[HSE06 hybrid DFT] 4H-SiC (P6_3mc), nitrogen incorporated on the carbon sublattice complexed with antisite carbon on the silicon sublattice, 4H polytype, charge 0, spin 1/2, on the hexagonal site of C and the quasi-cubic site of Si, about Cs symmetry, nucleus: C with 1 C at 1.57 Å and 3 Si at 1.91 to 1.93 Å, 1.57 Å from the atom with the most spin: smallest-magnitude principal component of the carbon-13 HFC tensor = -19.3 MHz, A(¹³C) principal value (second largest in magnitude) = -22.5 MHz, ¹³C hyperfine tensor eigenvalue with the largest absolute value = -24.6 MHz, core-polarization correction to the ¹³C Fermi-contact hyperfine coupling = 1.44 MHz